Computed values

Sc$_{2}$Rh$_{4}$IrAlB$_{2}$ (space group P4/mbm, tetragonal) was studied in r2SCAN, where its density equals 9.37 g/cm³, its energy above competing phases equals -1 meV/atom, its cohesive energy equals 6.30 eV/atom and its states at Fermi level equals 0.22 per eV per atom.
Within r2SCAN+rVV10, Mo$_{5}$P$_{3}$ (space group Amm2, orthorhombic) is found to have a density of 8.03 g/cm³, an energy above competing phases of 264 meV/atom, a cohesive energy of 5.37 eV/atom and a states at Fermi level of 0.54 per eV per atom.
Within r2SCAN+U, Mg$_{7}$Fe$_{22}$O$_{40}$ (space group Cm, monoclinic) is found to have a net moment of 1.16 μB per atom.
Cu$_{5}$SeS$_{4}$ (space group C2/m, monoclinic) was studied in r2SCAN+rVV10, where its volume equals 17.2 Å³ per atom.
Sc$_{2}$HfN (space group C2/m, monoclinic) was studied in r2SCAN, where its volume equals 17.4 Å³ per atom.
MgTiO$_{2}$ (space group P6$_{3}$/mmc, hexagonal) was studied in HSE06, where its volume equals 9.2 Å³ per atom.
Within r2SCAN+rVV10, SnRuTeO$_{7}$ (space group C2, monoclinic) is found to have an energy of formation of -1.30 eV per atom.
FeGa$_{2}$N$_{3}$ (space group Cmc2$_{1}$, orthorhombic) was studied in r2SCAN, where its bulk modulus equals 190 GPa.
Within RPBE against the same mixture, ScNi$_{4}$Be$_{8}$ (space group I4/mmm, tetragonal) (compare: mixture) is found to have an energy in RPBE above the mixture of its competing phases of 31 meV per atom.
Ga$_{2}$TiO$_{2}$ (space group P$\bar{1}$, triclinic) was studied in r2SCAN, where its theoretical band gap equals 0.00 eV.
Within diffusion Monte Carlo on cohesion (with LDA's fixed nodes), TeF$_{4}$ (space group P2$_{1}$2$_{1}$2$_{1}$, orthorhombic) is found to have a cohesive energy by diffusion Monte Carlo of 3.21 eV per atom.
Fe$_{3}$N (space group P4mm, tetragonal) was studied in r2SCAN, where its theoretical band gap equals 0.00 eV.
Ti$_{5}$Te$_{6}$ (space group P$\bar{3}$m1, trigonal) was studied in r2SCAN+DMFT at 600 K with a fixed double counting, paramagnetic, where its paramagnet's gap by DMFT equals 0.0 eV, its largest instantaneous local moment along one axis by DMFT equals 1.72 μB and its paramagnet's largest lasting local moment along one axis by DMFT equals 0.63 μB.
Pd$_{14}$InTe (space group P4/mmm, tetragonal) was studied in r2SCAN, where its density equals 11.56 g/cm³, its energy above competing phases equals 22 meV/atom, its cohesive energy equals 4.07 eV/atom and its states at Fermi level equals 0.86 per eV per atom.
Within r2SCAN+DMFT at 600 K with a fixed double counting, Li$_{4}$NiCuN$_{2}$ (space group P$\bar{3}$m1, trigonal) (double counting: fixed, bands: r2scan, kelvin: 600) is found to have a magnetic ions' share of the states at the poorer edge of the gap by DMFT, taken as 0 if there is no gap or a wide band sets it of 36 %.
Within r2SCAN+U+rVV10, Pb$_{3}$TiO$_{4}$ (space group Cm, monoclinic) is found to have a net moment of 0.00 μB per atom.